Calculated properties

GGA-PBEsol gives ZrNi₄As₂ (P4₂/mnm) (+2% biaxial strain in the (001) plane) a strain normal to the (001) plane of -2.032 %. GW (G0W0 from PBEsol) predicts that CsHClF (Ima2) has a calculated smallest direct gap of 8.191 eV. PBE+D3(BJ) gives HfPtS4 (P2/m) (+1.6% uniaxial strain along [001], other dimensions held) a calculated band gap of 0.65 eV. MACE-MPA-0 (machine-learned potential) gives Al₅PAs₄ (Cm) a bulk modulus of 87 GPa.